compound; space group; case; method; intragranular κ_lat along the a axis (grain size 100 nm) [W/mK]; κL ∥ b (within one 100 nm grain) [W/mK]; phonon thermal conductivity in the c direction inside one 100 nm grain [W/mK]
zinc diphosphide (ZnP2); Pna2_1, orthorhombic; at 600 K; r2SCAN meta-GGA; 3.7; 3.7; 4.0
Cs2PdSb2; Cmcm, orthorhombic; at 300 K; r2SCAN+rVV10; 0.29; 0.22; 0.48
Cu2Ga2SeS3; C2, monoclinic; at 300 K; r2SCAN meta-GGA; 3.7; 3.3; 3.6
Na2SrMg(PO4)2; C2/c, monoclinic; at 300 K; r2SCAN meta-GGA; 1.8; 1.9; 1.4
Al2V2O7; C2/c, monoclinic; at 300 K; r2SCAN+U; 4.1; 3.9; 3.7
Ba6TeSe5; C2/m, monoclinic; at 300 K; r2SCAN+rVV10; 3.3; 2.9; 3.3
La2SnS5; Pbam, orthorhombic; at 300 K; r2SCAN meta-GGA; 1.2; 1.4; 2.7
Y6TeO12; R-3; at 300 K; r2SCAN meta-GGA; 3.8; 3.8; 4.8
MgZnHfO4; Imma, orthorhombic; at 300 K; r2SCAN meta-GGA; 5.6; 7.7; 4.6
Pt2SnO6; C2/m; at 300 K; r2SCAN+rVV10; 18; 49; 15
BaTaF7; P2_1/m, monoclinic; at 300 K; r2SCAN meta-GGA; 0.68; 0.74; 0.83
Ga4V2O9; P-3c1; at 300 K; r2SCAN+U; 4.1; 4.1; 5.0
CsEr6CI12; R-3, rhombohedral; at 300 K; r2SCAN+rVV10; 0.39; 0.39; 0.49
Ba4BiSbO; I4mm, tetragonal; at 300 K; r2SCAN+rVV10; 1.2; 1.2; 0.66
MoO(PO4); P4/n, tetragonal; at 600 K; r2SCAN+U+rVV10; 4.9; 4.9; 2.4
LaAsP4; P2_1/m, monoclinic; at 300 K; r2SCAN meta-GGA; 1.7; 3.5; 2.7
ScGaS3; Pnma, orthorhombic; at 600 K; r2SCAN meta-GGA; 1.4; 5.4; 1.7
InSbS4; P2/m; at 300 K; r2SCAN+rVV10; 6.1; 7.2; 0.86
vanadium trioxide (V2O3); P-1, triclinic; at 300 K; r2SCAN+U; 13; 8.2; 7.8
NiTi2O5; C2/c; at 600 K; r2SCAN+U; 3.5; 3.5; 4.3
TaVO4; C2/m, monoclinic; at 600 K; r2SCAN+U; 3.7; 7.2; 3.6
CaMg2BiAs; P3m1, trigonal; at 600 K; r2SCAN+rVV10; 1.4; 1.4; 1.0
ZnFeSi2O6; C2/c, monoclinic; at 300 K; r2SCAN+U; 3.0; 2.7; 5.6
La2Ni2O5; P4_2/m, tetragonal; at 600 K; r2SCAN+U; 2.9; 2.9; 5.0